Within DFT (PBEsol), rutile-type TiO₂ ((110) film at -2% biaxial strain, space group Imma, the ideal rutile cell's axes a ≤ b, single domain at 0 K and fixed strain) (remark: the same calculation in r2SCAN+rVV10 missed its lab check; undoped rutile TiO2 comes out much too soft) is found to have an average static permittivity ⟨εs⟩ of 110, a total (electronic + ionic) out-of-plane dielectric constant of 102, a static k-value in the a direction of 83.3, a static εr along b of 83.3 and an εc(0) of 163.
Within DFT-LDA, monoclinic (P21/c) HfO₂ with Ta on 3.12% of cation sites and N on 1.56% of anion sites (fully relaxed Hf₃₁TaO₆₃N supercell, one special quasi-random structure) is found to have a ⟨ε^S⟩, static relative permittivity of 17.8, a smallest principal static relative permittivity, strain-clamped of 14.4, an intermediate principal static dielectric constant at constant strain of 18.6 and a largest eigenvalue of the static dielectric tensor at fixed strain of 20.4.
Within HSE06 hybrid DFT, tetragonal (P42/nmc) ZrO₂:Nd with Nd at a cation-site fraction of 12.5% and compensating V_O at an O-site fraction of 3.12% (fully relaxed Zr₂₈Nd₄O₆₂ supercell, one special quasi-random structure) (remark: the same calculation in r2SCAN+rVV10 missed its lab check) is found to have a ⟨ε^S⟩, static relative permittivity of 38.7, a smallest principal static relative permittivity, strain-clamped of 25.5, an intermediate principal static dielectric constant at constant strain of 37.1 and a largest eigenvalue of the static dielectric tensor at fixed strain of 53.6.
tetragonal (P42/nmc) HfO2 with Zr on 75% of the cation sites, with the dopants filling adjacent cation planes in turn, normal to the polar phase's a axis (stress-free, Zr24Hf8O64 cell) was studied in r2SCAN+rVV10 (remark: this method missed its lab check; functionals disagree widely), where its ⟨ε^S⟩, static relative permittivity equals 56.3, its smallest principal static relative permittivity, strain-clamped equals 17.8, its intermediate principal static dielectric constant at constant strain equals 74.6 and its largest eigenvalue of the static dielectric tensor at fixed strain equals 76.3.
3.12 cat.% Gd + 3.12 cat.% Sc co-doped tetragonal ZrO₂ (P42/nmc) with compensating O vacancies on 1.56% of O sites (fully relaxed Zr₃₀GdScO₆₃ supercell, one special quasi-random structure) was studied in DFT (PBEsol) (remark: the same calculation in r2SCAN+rVV10 missed its lab check), where its ⟨ε^S⟩, static relative permittivity equals 48.0, its smallest principal static relative permittivity, strain-clamped equals 21.2, its intermediate principal static dielectric constant at constant strain equals 57.7 and its largest eigenvalue of the static dielectric tensor at fixed strain equals 65.1.
polar orthorhombic (Pca21) Hf0.5Zr0.5O2 with La on 3.12% of the cation sites and F on 1.56% of the anion sites (stress-free, one quasi-random Zr16Hf15LaO63F cell) was studied in DFT (PBEsol), where its ⟨ε^S⟩, static relative permittivity equals 24.7, its static relative permittivity εr along the long axis a at constant strain equals 21.5, its b-axis static k value at fixed strain equals 27.1 and its κ along the polar axis c (static, fixed strain) equals 25.5.
monoclinic (P21/c) ZrO2 with Ce on 6.25% of the cation sites, with the dopants filling adjacent cation planes in turn, normal to the polar phase's b axis (stress-free, Zr30Ce2O64 cell) was studied in r2SCAN meta-GGA, where its ⟨ε^S⟩, static relative permittivity equals 21.0, its smallest principal static relative permittivity, strain-clamped equals 17.5, its intermediate principal static dielectric constant at constant strain equals 21.9 and its largest eigenvalue of the static dielectric tensor at fixed strain equals 23.6.
Within DFT-LDA, gadolinium and niobium co-doped HfO₂, monoclinic P21/c polymorph, 12.5% and 12.5% of cation sites respectively (fully relaxed Hf₂₄Gd₄Nb₄O₆₄ supercell, one special quasi-random structure) is found to have a ⟨ε^S⟩, static relative permittivity of 19.4, a smallest principal static relative permittivity, strain-clamped of 15.5, an intermediate principal static dielectric constant at constant strain of 20.2 and a largest eigenvalue of the static dielectric tensor at fixed strain of 22.5.